Calculations on monoclinic Ge3S2Sn2Te3 (Cm) (uniaxial [100] strain of +1%, laterally clamped) with hybrid DFT (HSE06) (remark: doubtful: two programs disagree under PBEsol) yield a longest Ge bond length in the first coordination shell of 3.367 Å.